Calculated properties

TiN(111)/o-Hf$_{0.5}$Zr$_{0.5}$O$_{2}$/TiN(111) capacitor, O atom (bonded to 3 Ti at 1.99 to 2.13 Å and 1 Zr at 2.03 Å; 1.1 Å outside the electrode's outer plane that the polarization points towards) in a stack; r2SCAN (remark: one small model of the interface; the stack's own moments are left out); O Bader charge (ground state): -1.39 e